DFT results

We ran r²SCAN on the (3-1-24) surface of Ba2La12PdTe13 (space group R-3) (remark: on (3−1−24), next to La and Pd) and found that its energy barrier for dissociating gaseous H2 on the surface (r²SCAN) is 0.05 eV, its ΔE‡_diss(H2*, r²SCAN) is 0.22 eV, its H2 dissociation TS energy (r2SCAN) is 0.05 eV and its energy of dissociatively adsorbed H2 with adjacent fragments, using the r²SCAN functional is -1.21 eV.
We ran r²SCAN on the (101) facet of dicalcium stannate (Ca2SnO4) (space group Pbam, no. 55) (remark: on (101), next to Ca and O) and found that its energy barrier for dissociating gaseous H2 on the surface (r²SCAN) is 0.04 eV, its ΔE‡_diss(H2*, r²SCAN) is 0.19 eV, its H2 dissociation TS energy (r2SCAN) is 0.04 eV and its energy of dissociatively adsorbed H2 with adjacent fragments, using the r²SCAN functional is -0.10 eV.
When the (001) surface of CoNi3Ge4 (space group Pm) is calculated with r²SCAN (remark: on the second side of (001), next to Co and Ni), the energy barrier for dissociating gaseous H2 on the surface (r²SCAN) is 0.08 eV, the ΔE‡_diss(H2*, r²SCAN) is 0.22 eV and the H2 dissociation TS energy (r2SCAN) is 0.08 eV.
When the (110) facet of LiPd2ScTe2 (space group P-4m2, no. 115) is calculated with r²SCAN (remark: on (110), with the saddle 0.05 eV below the gas), the energy barrier for dissociating gaseous H2 on the surface (r²SCAN) is 0 eV.